{"formula": "PtPd5As", "sg": "P4/mmm", "case": "-0.75% biaxial strain in the (001) plane", "xc": "r²SCAN", "volume [A^3/atom]": 15.6}
{"formula": "Zn4HgSSe4", "sg": "R3m, rhombohedral", "xc": "HSE06", "calculated band-gap energy [eV]": 1.22}
{"formula": "UNi4Al", "sg": "F-43m", "case": "+2% biaxial strain in the (001) plane", "xc": "MACE-MPA-0 (machine-learned potential)", "lowest optical phonon frequency at Γ (imaginary shown as negative) [1/cm]": 44.11}
{"formula": "HgPd2MgSr", "sg": "I-4m2, tetragonal", "xc": "PBEsol", "volume [A^3/atom]": 21.8}